{"compound": "3C-GaP", "system": "gallium-site vacancy (V(Ga)), charge -1, spin 1, about C3v symmetry, nucleus: P with 3 Ga at 2.34 to 2.36 Å, with the most spin, mean of 3 alike", "method": "hybrid DFT (HSE06)", "remark": "the isotropic part lacks core polarization", "weakest principal phosphorus-31 hyperfine coupling [MHz]": 169, "³¹P principal hyperfine coupling constant (intermediate in magnitude) [MHz]": 172, "³¹P principal hyperfine coupling constant (largest in magnitude) [MHz]": 400}